DFT results

Crystal	Symmetry	System	Functional	Remark	Result
4H-silicon carbide	-	Sc substituting for Si neighboring the C self-interstitial, 4H polytype, charge 0, spin 1/2, on the quasi-cubic site of Si, about Cs symmetry, nucleus: Si with 4 C at 1.83 to 1.95 Å, 4.6 Å from the atom with the most spin	HSE06	-	Voronoi spin population of the atom 0.010 electrons; integrated s spin density inside the atomic PAW sphere 0.002 electrons; integrated p spin density inside the atomic PAW sphere 0.004 electrons; atomic d spin population ρ$_d$ (PAW sphere) 0.003 electrons
baddeleyite-type hafnium oxide	-	Ca substituting for Hf, charge -1, spin 1/2, about C1 symmetry, nucleus: Hf with 7 O at 2.04 to 2.20 Å, 2.09 Å from the atom with the most spin	DD-PBE0 on HSE06 geometries	this charge is never the stable one	Voronoi spin population of the atom -0.016 electrons
diamond cubic silicon	Fd-3m	substitutional Au neighboring a vanadium interstitial defect, charge +2, spin 1, about C2v symmetry, nucleus: Si with 4 Si at 2.34 to 2.35 Å, 4.8 Å from the atom with the most spin, mean of 2 alike	HSE06	-	Voronoi spin population of the atom 0.018 electrons; integrated s spin density inside the atomic PAW sphere 0.003 electrons; integrated p spin density inside the atomic PAW sphere 0.006 electrons; atomic d spin population ρ$_d$ (PAW sphere) 0.001 electrons
ordered Hf$_{0.5}$Zr$_{0.5}$O$_2$	Pc	Sr substituting for Hf neighboring Ta substituting for Hf, polar orthorhombic phase, Hf and Zr in alternate (001) planes, charge -2, spin 1/2, about C1 symmetry, nucleus: Sr with 8 O at 2.26 to 3.08 Å, part of the defect, 3.52 Å from the atom with the most spin	r2SCAN on HSE06 geometries	-	Voronoi spin population of the atom 0.000 electrons